Simulation summary

F substituting for O (site 1 of 2) in Cs3TaO8 [I-42m] (1 in 16) was studied in WC, where its net spin moment of the cell equals 1 μB and its largest spin moment on one atom equals 0.498 μB.
Within PBEsol, arsenic substituting for oxygen (site 3 of 6) in orthorhombic Ta₃NbO₁₀ [No. 38] (1 in every 20 substituted) is found to have a net spin moment of the cell of 1 μB and a largest spin moment on one atom of 0.361 μB.
Within PBEsol, a neutral lanthanum self-interstitial in monoclinic LaYNb₂O₈ [No. 5] (24-atom simulation cell) (remark: doubtful) is found to have a net spin moment of the cell of 0.412 μB and a largest spin moment on one atom of 0.097 μB.
Within r2SCAN+D3(BJ), lanthanum substituting for barium in tetragonal Ba₂CaMoO₆ [No. 87] (1 in every 6 substituted) is found to have a net spin moment of the cell of 0.978 μB and a largest spin moment on one atom of 0.370 μB.